Calculated properties

Calculations on the (010) surface of Ca2FeReO6 (space group P21/c) (8.3 Å film) with r2SCAN (remark: doubtful) yield a total magnetic moment per atom of 0.4 μB/atom.
With HSE06, we obtain for TlNi3O6 (010) (space group C2/m, #12) (12.7 Å film) a total magnetic moment per atom of 0.1 μB/atom.
Calculations on CsCrSe2 (space group R-3m, #166) with LDA yield a total magnetic moment per atom of 0.8 μB/atom.
With r2SCAN, we obtain for TiCu3Ag5 (space group Imm2, #44) a total magnetic moment per atom of 0.2 μB/atom.
Calculations on WCo (11-20) (space group R-3m, #166) (8.0 Å film) with r2SCAN yield a total magnetic moment per atom of 0.7 μB/atom.
Calculations on MgPt4NiPd3 (space group Fmm2) with HSE06 yield a total magnetic moment per atom of 0.3 μB/atom.
With PBEsol, we obtain for MgMnBr6 (space group P-1, #2) (remark: doubtful: it relaxed to a cell whose proportions differ from the given one's by over 8%) a total magnetic moment per atom of 0.4 μB/atom.
With rMS-RPBEl, we obtain for RbK2OsO4 (space group I-4m2, #119) a total magnetic moment per atom of 0.1 μB/atom.
With HSE06, we obtain for MnCu2Zn6 (001) (space group C2/m, #12) (11.3 Å film) (remark: not the ground state) a total magnetic moment per atom of 0.4 μB/atom.
With PBEsol+SOC, we obtain for a (0001) film of Ru4Co (about 11 Å thick ({111} on the underlying cubic axes), with Fe for the outermost Ru) (remark: doubtful) a total magnetic moment per atom of 1.1 μB/atom.
With r2SCAN, we obtain for the (11-20) surface of Gd2CCl (space group R-3m) (5.5 Å film) a total magnetic moment per atom of 3.8 μB/atom.
With LDA, we obtain for KPrTe2 (space group R-3m) a total magnetic moment per atom of 0.5 μB/atom.